First-principles data

Within GFN1-xTB (tight binding), a freestanding sheet of molybdenum diselenide (MoSe₂) (strained +0.75% along both in-plane axes) is found to have a total energy per atom referenced to zero strain of 1.072 meV/atom and an avg. in-plane σ_2D (tension > 0) of 0.691 N/m. trigonal ordered Ge₀.₇₅Si₀.₂₅ [P3̄m1] (under uniaxial strain of +1.6% in the [0001] direction) was studied in PET-OMAD-S (machine-learned potential), where its total energy per atom referenced to zero strain equals 2.409 meV/atom and its uniaxial stress (tension positive) equals 2.129 GPa. wurtzite cadmium sulfide ((112̄0) plane strained biaxially by -1.2%) was studied in CHGNet 0.3.0 (machine-learned potential), where its total energy per atom referenced to zero strain equals 1.052 meV/atom and its ⟨σ_∥⟩ (tension positive) equals -0.492 GPa. 2H-silicon carbide [P6₃mc] ((101̄0) plane strained biaxially by -1.5%) was studied in GFN1-xTB (tight binding), where its total energy per atom referenced to zero strain equals 7.506 meV/atom and its ⟨σ_∥⟩ (tension positive) equals -7.187 GPa. Within PET-OMat-S (machine-learned potential), quartz-type aluminum arsenate (under uniaxial strain of +1.6% in the [0001] direction) is found to have a total energy per atom referenced to zero strain of 0.875 meV/atom and a uniaxial stress (tension positive) of 1.172 GPa. orthorhombic CuGaCd [Pmmm] ((001) in-plane biaxial strain of -2.25%, no out-of-plane cell relaxation) was studied in PET-MAD-S 1.6 (machine-learned potential), where its total energy per atom referenced to zero strain equals 13.07 meV/atom and its ⟨σ_∥⟩ (tension positive) equals -5.526 GPa. Within MACE-MPA-0 (machine-learned potential), hexagonal tungsten mononitride (WN) [P6₃mc] ((0001) plane strained biaxially by +3%) is found to have a total energy per atom referenced to zero strain of 21.33 meV/atom and a ⟨σ_∥⟩ (tension positive) of 8.138 GPa. monoclinic ordered Sn₀.₅Ge₀.₅ [Cm] ((001) plane strained biaxially by -0.5%) was studied in PET-OMat-S (machine-learned potential), where its total energy per atom referenced to zero strain equals 0.270 meV/atom and its ⟨σ_∥⟩ (tension positive) equals -0.343 GPa. Within DFT-PBEsol, rutile magnesium fluoride ((001) plane strained biaxially by -1%) is found to have a total energy per atom referenced to zero strain of 1.690 meV/atom and a ⟨σ_∥⟩ (tension positive) of -1.942 GPa. AgBi2S3Br [P21/m] (+2.4% uniaxial strain along [100]) was studied in SevenNet-0 (machine-learned potential), where its total energy per atom referenced to zero strain equals 0.446 meV/atom and its uniaxial stress (tension positive) equals 0.234 GPa. monoclinic ScCu₂InO₄ [C2/m] ((010) plane strained biaxially by -4.5%) was studied in DFT (LDA), where its total energy per atom referenced to zero strain equals 53.39 meV/atom and its ⟨σ_∥⟩ (tension positive) equals -15.02 GPa. orthorhombic Mg₂ZrO₄ [Imma] (+3% [010] uniaxial strain, lateral dimensions fixed) was studied in MACE-MPA-0 (machine-learned potential), where its total energy per atom referenced to zero strain equals 8.985 meV/atom and its uniaxial stress (tension positive) equals 7.597 GPa.